r²SCAN run on InGeS₃, neutral Ge-on-S antisite defect (GeS) (site 3 of 3) in a sheet, 30-atom cell (remark: doubtful) finished: CBM depth below vacuum = 4.7 eV